Compound & Symmetry & System & Functional & Remark & Result \\
\hline
ordered Hf0.5Zr0.5O2 & Pc, #7 & defect pair of F on the O site and H in an interstitial position (F_O–H_i), polar orthorhombic phase, Hf and Zr in alternate (001) planes, charge +1, spin 1/2, on the O site with 1 Hf and 2 Zr at a mean 2.11 Å, about C1 symmetry, nucleus: O with 2 Zr at 2.02 to 2.22 Å and 1 Hf at 2.08 Å, 2.22 Å from the atom with the most spin & PBEsol on HSE06 geometries & this charge is never the stable one & isotropic ¹⁷O hyperfine coupling a -4.42 MHz; axial ¹⁷O hyperfine coupling b (A∥ = a + 2b) -3.05 MHz; quadrupole coupling eQVzz/h of ¹⁷O 1.22 MHz; net spin on the atom (in its Voronoi cell) 0.050 electrons \\
an adlayer of CHC on Al/Co-terminated CoAl(110) & - & 0.91 nm² cell & rev-vdW-DF2 & lies above a mixture of thinner and denser layers in rev-vdW-DF2 & work function (2.2 per nm²) 4.78 eV; mean Bader charge per adsorbate (2.2 per nm²) -1.48 e; work function (3.3 per nm²) 4.71 eV; mean Bader charge per adsorbate (3.3 per nm²) -1.48 e \\
gas-phase dissociative electron attachment e⁻ + Ru(CO)(CNMe) → Ru(CO)⁻ + CNMe & - & CNMe: methyl isocyanide & ωB97M-V//ωB97X-D3(BJ) & not checked against measurements; a ground state's spin is unsure & thermochemical threshold energy at 0 K 0.59 eV \\
isolated system of one neutral copper atom and one neutral ruthenium atom & - & lowest electronic state found, relative to the separate atoms & scalar-relativistic MP2 & not checked against measurements & interaction energy (0.7 Å apart) 568.7 eV; interaction energy (0.8 Å apart) 328.2 eV; interaction energy (0.9 Å apart) 197.9 eV; interaction energy (1.3 Å apart) 27.79 eV; interaction energy (1.4 Å apart) 16.91 eV; interaction energy (1.6 Å apart) 6.047 eV \\
(La, Ga) co-substituted perovskite CaTiO3 (2 La on Ca sites and 2 Ga on Ti sites per 8 formula units) & - & one quasi-random cell, stress-free, space group Pm & r2SCAN+rVV10 & not checked against measurements & mean bond length of Ga 1.978 Å; shortest bond of Ga 1.953 Å; effective coordination number of Ga 6; largest displacement of Ga from its ideal site 0.02 Å; largest displacement of O from its ideal site 0.45 Å \\
H-terminated Si(100)-(2×1), one H per surface dimer atom & - & reaction Si-H* + MoO2Cl2 → Si-MoO2Cl* + HCl at a full inhibitor layer of butylphosphonic acid (bound by BuPO3H2 + H* → PC4H10O3* + H2; 5.1 per nm²), less one molecule per cell,, 1.18 nm² cell & optB88-vdW//r2SCAN+rVV10 & not checked against measurements; the separated products may be too high & reaction energy (from the separated reactants to the separated products) 1.20 eV \\
SiGe (F-43m) with Tl on 6.25% of the Si sites (1.5×10²¹ cm⁻³) & - & ordered alloy, periodic array of neutral dopants, at the undoped r2SCAN lattice, no spin-orbit coupling & r²SCAN & not checked against measurements & dopant scattering potential for holes (rms matrix element times cell volume, between states 0.80 Å⁻¹ apart and 0.36 eV from the band edge) 160 eV Å³ \\
baddeleyite-type HfO2 & - & Mg on the Hf site (Mg_Hf), net spin 0 μB at charge 0 and 1 μB at charge -1 & HISS & one charge is never the lowest (negative U); from an extrapolated curve; such values missed their lab check & relaxation energy (charge 0, from the geometry of charge -1) 3.62 eV \\
the third transition state in the aqueous cleavage of the Si-N bond of Si(NHSiH3)3-NH2 (a cluster model of silicon nitride) by water (helped by H2SO4) & - & 3 further explicit waters, etchant at 1 mol/L, its parts already together, associative path; at this point: H transfer & ωB97M-V/SMD//B3LYP-D4 & - & Si-N Wiberg bond order (bond to the leaving group) 0.43; intrinsic atomic orbital charge on the central Si 1.71 e; intrinsic atomic orbital charge on the leaving N -0.76 e \\
aqueous-phase Si-H cleavage reaction between HF and the Si(GeH3)(SiH3)(OH)-H cluster representing SiGe & - & 3 further explicit waters, etchant at 1 mol/L, associative path & r2SCAN-D4/SMD//B3LYP-D4 & this method missed its lab check & Gibbs energy of the reactant complex relative to the separated reactants (25 °C) 18.6 kJ/mol; Gibbs energy of the first transition state relative to the separated reactants (Si-F forms and 2 H transfers, 25 °C) 53.1 kJ/mol; Gibbs energy of the intermediate relative to the separated reactants (adduct, 25 °C) 43.9 kJ/mol; Gibbs energy of the second transition state relative to the separated reactants (Si-H breaks and H transfer, 25 °C) 50.7 kJ/mol; Gibbs energy of the product complex relative to the separated reactants (25 °C) -70.8 kJ/mol \\
gaseous SiBrCl3 & - & - & PBE0-D3(BJ) & - & dipole moment 0.18 D; HOMO energy -9.05 eV; calculated HOMO-LUMO gap 7.91 eV; zero-point energy 17.9 kJ/mol; standard entropy at 298 K 355 J/(mol K) \\
the gas-phase reaction Pt(CH3)2(CO)2 → Pt(CH3)2(CO) + CO & - & - & ωB97M-V//PBE0-D3(BJ) & not checked against measurements & reaction enthalpy at 298 K 135.8 kJ/mol \\
RhAl & Pm-3m, #221 & freestanding NW (wire axis ∥ [111], D = 0.96 nm), 28 atoms per repeat, as Al14Rh14 & r²SCAN & not checked against measurements & excess energy over the bulk crystal (0 K) 0.825 eV/atom; excess energy per nominal surface area (0 K) 2.39 J/m² \\
gaseous AlH2(iBu)⁺ & - & doublet, cation of: dihydrido(isobutyl)aluminium & ωB97X-D3(BJ) & - & Hirshfeld charge on the Al atom 0.61 e; Hirshfeld charge on each lone H on the central Al -0.10 e; Hirshfeld charge on the isobutyl ligand 0.59 e; Hirshfeld spin population on the Al atom 0.15; Hirshfeld spin population on each lone H on the central Al 0.03; Hirshfeld spin population on the isobutyl ligand 0.78 \\
bilayer of α-In2Se3-type In2S3 (fourfold side down) on α-In2Se3-type In2S3 (fourfold side up) sliding from AcBbA BcCaB to AcBbA CaAbC stacking & - & sites lettered from the bottom, anions in capitals & optB86b-vdW & not checked against measurements; a layer's own planes slip at some shifts, so it may keep its form only by symmetry; sensitive to the choice of valence shells & energy of a shear domain wall (Frenkel-Kontorova model) 0.707 eV/nm; energy of a tensile domain wall (Frenkel-Kontorova model) 1.253 eV/nm; width of a tensile domain wall (Frenkel-Kontorova model) 6.28 nm \\
W & Im-3m, #229 & freestanding 0.67 nm (110) film, 3 atomic layers, with 7 N atoms/nm² adsorbed in an ordered layer on the top face, 300 K, current along [001] & PBEsol on rescaled r2SCAN geometries & not checked against measurements & ballistic conductance per width 8.41 G₀/nm; ballistic conductance per cross-sectional area 0.973 ×10¹⁵ S/m²; ratio to the bulk's ballistic conductance per area 0.984; ratio to the bulk's conductivity (at the same constant relaxation time) 0.665; ratio to the clean film's ballistic conductance (along the same crystal direction) 0.677 \\
amorphous Al2O3 film surface with an areal OH density of 7.2/nm² & - & reaction MoCl5 → MoCl4* + Cl* at a full inhibitor layer of hexafluoroacetylacetone (enol) (bound by Hhfac + OH* → C5HO2F6* + H2O; 2.7 per nm²), less one molecule per cell,, 1.11 nm² cell, gas at 10 Pa & transition-state theory on HSE06-D3(BJ)//r2SCAN+rVV10 & not checked against measurements; one patch of a glass that a learned potential made; the slab has a lower form; with estimated vibrations & log10 of the rate constant of the reaction from the adsorbed state in s⁻¹ (400 °C) 7.2 \\
reaction AlH2(N(CH3)2)* → AlH(N(CH3)2)* + H* on Al-terminated γ-TiAl(110) & - & - & harmonic transition-state theory on optB88-vdW//rev-vdW-DF2 & the same calculation in rev-vdW-DF2 missed its lab check on barriers; the saddle is mainly another motion than the bond's breaking & log10 of the forward rate constant in s⁻¹ (200 °C) 11.2; log10 of the forward rate constant in s⁻¹ (300 °C) 11.5; log10 of the forward rate constant in s⁻¹ (400 °C) 11.7; log10 of the backward rate constant in s⁻¹ (300 °C, per site at unit coverages) 7.5; log10 of the reaction probability per collision from the gas (300 °C) 0.0 \\
gas-phase dissociation CF3CF=CHF⁻ → CHF=CF + CF3⁻ & - & parent molecule: (Z)-1,2,3,3,3-pentafluoropropene & ωB97M-V//ωB97X-D3(BJ) & not checked against measurements; the ion is twisted about the double bond; the ion is at best metastable & dissociation energy at 0 K 2.90 eV \\
bare Mo(110) & - & tricarbonyl(cycloheptatriene)molybdenum adsorbed on a full inhibitor layer of (dimethylamino)trimethylsilane (bound by SiMe3(NMe2) → SiC5H14N* + ½ H2; 2.0 per nm²), less one molecule per cell,, 1.54 nm² cell & transition-state theory on rev-vdW-DF2//r2SCAN+rVV10 & not checked against measurements; the adsorbed molecule has taken so much charge that it has all but reacted; with estimated vibrations & Arrhenius activation energy of molecular desorption (250 °C) 5.28 eV; log10 of the rate constant of molecular desorption in s⁻¹ (150 °C) -41.6; log10 of the rate constant of molecular desorption in s⁻¹ (250 °C) -29.5; log10 of the rate constant of molecular desorption in s⁻¹ (350 °C) -21.4 \\
hydrogenated amorphous silicon carbonitride (SiCN:H) with 21% H (modelled as Si46N32C26H28) & - & one He atom, at one cell's lowest site, centred 2.59 Å from the nearest atom of the undisturbed glass, closest contact He to H 2.59 Å, at rest & r2SCAN+rVV10 & the glass is a bond-switching model & harmonic wavenumber of the guest with the glass held still (highest mode) 90 cm-1; harmonic wavenumber of the guest with the glass held still (2nd highest mode) 60 cm-1 \\
amorphous InGaZnO4 of low density (4.75 g/cm³) & - & Ga atom (bonded to 4 O; 3.79 Å from the defect) at interstitial H (charge -1; as a hydroxyl; nearest metals Zn at 2.4 Å, Zn at 2.4 Å, Zn at 2.5 Å, Zn at 2.5 Å and Ga at 2.6 Å) & r²SCAN & such values missed their lab check; a learned potential made the glass; it may ionize in a larger cell; metals trap two of the electrons, and in HSE06 such forms are almost never as stable as charge +1; the sign means little, as η is near 1 & quadrupole coupling C_Q of ⁷¹Ga -13.7 MHz; field-gradient asymmetry η 0.93 \\
(100) facet of CoSi, Co/Si-terminated, with adsorbed CH3 & - & 1.17 nm² cell & r2SCAN+rVV10//rev-vdW-DF2 & not checked against measurements; the surface itself rearranges; at best metastable in rev-vdW-DF2; the slab's lower magnetic state isn't used & mean adsorption energy per adsorbate (negative if bound) (13.7 per nm²) -0.96 eV \\
amorphous indium gallium zinc oxide with an atomic ratio of In:Ga:Zn = 1:3:6 & - & O atom (neighbours Ga at 1.82 Å (which has 4 O), Ga at 1.88 Å (3 O), Zn at 1.94 Å (4 O); 2.79 Å from the defect) at an O vacancy holding one H (charge +1; as H on metal; the missing O was bonded to 2 Ga and 2 Zn; nearest metals Ga at 1.8 Å, Ga at 2.3 Å, Zn at 2.3 Å, Zn at 2.5 Å and Zn at 3.2 Å) & HSE06 on r2SCAN geometries & such values missed their lab check; a learned potential made the glass & quadrupole coupling C_Q of ¹⁷O 5.45 MHz; field-gradient asymmetry η 0.61 \\
gaseous AlMe2 & - & name: dimethylaluminium & ωB97M-V without VV10//ωB97X-D3(BJ) & - & dipole moment 0.24 D \\
bixbyite In2O3 & Ia-3, #206 & Cu on the In site (Cu_In), in its lowest form at each charge & HSEsol & not checked against measurements & relaxation volume (charge -1, Fermi level at the valence band top) -3.2 Å³; relaxation volume (charge -1, Fermi level at the conduction band bottom) -8.7 Å³ \\
gas-phase reaction Al(N(CH3)2)2I → AlH(N(CH3)2)I + CH3NCH2 & - & - & PBE0-D3(BJ) & - & magnitude of the transition state's imaginary frequency 542 cm-1; C-H distance in the transition state (breaking bond) 1.826 Å; Al-N distance in the transition state (breaking bond) 1.951 Å; Al-H distance in the transition state (forming bond) 1.69 Å \\
H_i defect in amorphous In-Ga-Zn oxide, cation ratio In:Ga:Zn = 4:1:1 & - & - & HSE06 + transition-state theory with r2SCAN prefactors & a learned potential made the glass; the activation energy is too high, to judge by measurements & standard deviation over samples of the activation energy of the defect's diffusivity (charge +1, 100 to 400 °C) 0.20 eV \\
gas-phase reaction WHF5 → WF5 + H & - & - & CCSD(T)//PBE0-D3(BJ) & not checked against measurements & bond dissociation enthalpy at 298 K 202.2 kJ/mol \\
gaseous CH2CHCH & - & - & ωB97M-V//ωB97X-D3(BJ) & not checked against measurements & adiabatic electron affinity 0.86 eV \\
cubic Sc2O3 & Ia-3, #206 & C on the Sc site (C_Sc), on the 24d site with 6 O neighbours at a mean 2.12 Å & DD-RSH-CAM & this method missed its lab check & highest stable charge 1 e; lowest stable charge -1 e \\
Ru (0001), bare & - & bis(ethylcyclopentadienyl)ruthenium adsorbed on a full inhibitor layer of methoxytrimethylsilane (bound by SiMe3(OMe) → SiC4H11O* + ½ H2; 2.5 per nm²), 1.57 nm² cell & transition-state theory on r2SCAN+rVV10 & not checked against measurements; with estimated vibrations & Arrhenius activation energy of molecular desorption (250 °C) 0.59 eV; log10 of the prefactor of molecular desorption in s⁻¹ (250 °C) 18.2; log10 of the rate constant of molecular desorption in s⁻¹ (150 °C) 11.1; log10 of the rate constant of molecular desorption in s⁻¹ (250 °C) 12.5 \\